DFT results

an unsupported (101) nanosheet comprising 5 cationic layers of t-Hf0.5Zr0.5O2 (P42/nmc) (indexed on a 3.6 × 3.6 × 5.2 Å cell, Hf and Zr in alternate planes, with 2 × (O replaced by 2 F) on each face per 45 Å² cell) was studied in r2SCAN+rVV10 (remark: not checked against measurements; the bare film is only metastable), where its energy change from the bare film (per O replaced by 2 F, taking up HF and giving off H2O, negative if favorable) equals -2.281 eV and its change in ionisation energy from the bare film (from the bulk band edge, mean of both faces) equals 1.53 eV.
Within PBEsol on r2SCAN+rVV10 geometries, a c-ZrO2 (111) slab in vacuum (Fm-3m, 5 cation layers) (with 2 × (O replaced by NH) on each face per 45 Å² cell) (remark: not checked against measurements; the film left that phase as it relaxed, and what it became depends on the search; the bare film was held to its symmetry) is found to have an energy change from the bare film (per O replaced by NH, taking up NH3 and giving off H2O, negative if favorable) of 0.814 eV.